DFT results

Task: estimate the TASK result for CsBiSTe (R3m, No. 160).
Answer: mean electron mass 0.24 electron masses

Task: estimate the r2SCAN+rVV10 result for the (100) facet of CoCu4Al5 intermetallic (C2/m, No. 12) (5.0 Å slab) (remark: doubtful: it includes the strain energy of another functional's geometry).
Answer: surface energy 1.98 J/m²

Experimentally, PbO2 (β, P42/mnm) has an optical gap of 1.7 eV.
Q: What does HISS give for pyrite-type PbO2 (Pa-3)?
A: The calculated widest gap near the Fermi level is 0.861 eV and the calculated gap between filled and empty levels is 0.861 eV.

Q: What does HSEsol give for the point defect V_{N}^0 in CoCN2 (P6_3/mmc, No. 194) (32-atom host supercell)?
A: The net spin moment of the cell is 11.08 μB and the largest spin moment on one atom is 2.168 μB.

Q: What does OFR2 give for the point defect V_{Al}^0 (site 1 of 6) in Al6AsSb5 (Cm, No. 8) (48-atom cell, chemical potentials of the pure elements) (remark: doubtful: it includes the strain energy of another functional's geometry)?
A: The defect formation energy is 2.80 eV.

Q: What does PBEsol give for the point defect Na_{Sn}^0 (6-fold site) in potassium sodium tin chloride KNaSn2Cl6 (R3, No. 146) (30-atom host supercell) (remark: doubtful: the moment doesn't fit the electron count, so bands are partly filled on this k-mesh)?
A: The calculated widest gap near the Fermi level is 2.208 eV and the calculated gap between filled and empty levels is 0.000 eV.

Q: What does r2SCAN give for a neutral Al vacancy (site 2 of 4) in TiCoAl4 (Amm2) (36-atom cell, from the pure elements)?
A: The defect formation energy is 1.77 eV.

Q: What does rMS-RPBEl give for the (010) surface of TlCdSb (Pnma) (9.9 Å film)?
A: The ionization potential is 3.96 eV.

Q: What does r2SCAN give for the (10-10) facet of magnesium iridium germanide MgIrGe (P-62m, No. 189) (22.8 Å slab)?
A: The density of states within about 0.2 eV of the Fermi level is 0.398 states/eV per atom.

Task: estimate the HISS+SOC result for the (100) facet of HfAuAg intermetallic (P4/nmm, No. 129) (6.9 Å slab).
Answer: work function 3.68 eV

Q: What does r2SCAN give for the (11-20) facet of scandium oxide ScO (R-3m, No. 166) (8.2 Å slab)?
A: The work function is 2.71 eV.

Q: What does r2SCAN+SOC give for a neutral Zn vacancy (next to 10 Zn) in SrAuZn11 (P-1) (26-atom cell, from the pure elements) (remark: doubtful: it includes the strain energy of another functional's geometry)?
A: The defect formation energy is 0.76 eV.

Q: What does optB88-vdW give for BaSrZn2Sn2 (P-3m1)?
A: The density of states within about 0.2 eV of the Fermi level is 0.254 states/eV per atom.

Q: What does PBEsol+DMFT give for D019 WCo3?
A: The largest lasting moment of a d shell in the paramagnet is 0.227 μB and the largest instantaneous moment of a d shell is 1.462 μB.

Task: estimate the PBEsol result for TiIn7As5Sb3 (Cm) (close pair).
Answer: net spin moment of the cell 1.926 μB and largest spin moment on one atom 0.700 μB

When BaSnO3 (Pm-3m) is measured, the band gap is 3.0 eV (perovskite, approximate).
Q: What does DD-r2SCANH give for cubic BaSnO3 (Pm-3m, No. 221)?
A: The calculated band gap is 3.41 eV.